thallium pyrovanadate(0001) surface (P-3m1), Tl termination above 3 O, from the bulk band edges by HSE06 -> CBM depth below vacuum 2.2 eV
ZnBe3Te4 (P-43m), Be vacancy by r2SCAN with HSE06 band edges -> number of unpaired electrons in the 0 charge state 2, number of unpaired electrons in the -1 charge state 1, number of unpaired electrons in the -2 charge state 0.00
ScTi5N4(001) surface (C2/m), Ti termination above N and Ti by r²SCAN -> WF 4.0 eV
platinum disulfide (R-3m), missing S atom, in the growth environment that most promotes this defect by r2SCAN+rVV10 with HSE06 band edges (remark: further charges may be stable) -> ΔH_f (E_F = E_VBM + E_g/2) 1.92 eV